Computed values

orthorhombic W-Pd-Pt compound WPdPt (space group Cmcm, no. 63) by PET-OMat-S (machine-learned potential) (remark: without LO-TO splitting) -> highest-frequency Γ mode without LO–TO splitting 229 cm^-1
orthorhombic Au2KRbSeS (space group Amm2, no. 38), -0.5% biaxial strain parallel to (001) by PBEsol (remark: without LO-TO splitting) -> highest-frequency Γ mode without LO–TO splitting 329 cm^-1
orthorhombic Ru-Rh compound RuRh3 (space group Cmmm, no. 65) by HSE06 (remark: without LO-TO splitting) -> highest-frequency Γ mode without LO–TO splitting 237 cm^-1
cubic Ba4S3Se (space group Pm-3m, no. 221) by r2SCAN (remark: without LO-TO splitting) -> highest-frequency Γ mode without LO–TO splitting 165 cm^-1
tetragonal W-Ag-Ga compound WAgGa (space group P4/nmm, no. 129) by PBEsol (remark: without LO-TO splitting) -> highest-frequency Γ mode without LO–TO splitting 225 cm^-1
BaMg2N2 (space group P-3m1) by PET-OMAD-S (machine-learned potential) (remark: without LO-TO splitting) -> highest-frequency Γ mode without LO–TO splitting 477 cm^-1
cubic Li-Ta-Ir-Al compound LiTaIrAl (space group F-43m, no. 216), +4.5% biaxial strain parallel to (001) by r2SCAN (remark: without LO-TO splitting) -> highest-frequency Γ mode without LO–TO splitting 447 cm^-1
LaNiAl3 (space group I-4m2), on the lattice of LaNiGa3 by PBEsol (remark: without LO-TO splitting) -> highest-frequency Γ mode without LO–TO splitting 429 cm^-1
Hf2V2C3 (space group I4/mmm) by SevenNet-0 (machine-learned potential) (remark: without LO-TO splitting) -> highest-frequency Γ mode without LO–TO splitting 702 cm^-1
rhombohedral Zn4MgSe3Te2 (space group R3m, no. 160), +2% biaxial strain parallel to (0001) by PET-OMat-S (machine-learned potential) (remark: without LO-TO splitting) -> highest-frequency Γ mode without LO–TO splitting 294 cm^-1
tetragonal La-Ir-Ga compound LaIrGa5 (space group P4/mmm, no. 123) by GAM (remark: without LO-TO splitting) -> highest-frequency Γ mode without LO–TO splitting 228 cm^-1
cubic Ge2Si (space group Fm-3m, no. 225) by HSE06 (remark: doubtful: it relaxed to a cell whose proportions differ from the given one's by over 8%; without LO-TO splitting) -> highest-frequency Γ mode without LO–TO splitting 246 cm^-1